First-principles data

When Sc2NiCu3 (R-3m) is calculated with r2SCAN, the width of hyperbolic range is 0.00 eV and the mean interband ε2 from 800 to 2500 nm is 37.
We ran r2SCAN on TiNiPdCu (I-4m2) and found that its mean interband ε2 from 800 to 2500 nm is 22.